Simulation summary

With transition-state theory on HSE06-D3(BJ)//r2SCAN+rVV10, we obtain for the reaction O-H* + AlH3(NEtMe2) → O-AlH2(NEtMe2)* + H2 (first ligand exchange) on α-cristobalite SiO2(101) with 4.9 single silanols per nm² (1.63 nm² cell) (remark: r2SCAN+rVV10 missed its lab check on barriers) a common logarithm of the rate coefficient in s⁻¹ for reaction from the adsorbed state at T = 100 °C of 5.6, a common logarithm of the rate coefficient in s⁻¹ for reaction from the adsorbed state at T = 200 °C of 6.9, a common logarithm of the rate coefficient in s⁻¹ for reaction from the adsorbed state at T = 300 °C of 7.8 and a common logarithm of the rate coefficient in s⁻¹ for reaction from the adsorbed state at T = 400 °C of 8.5.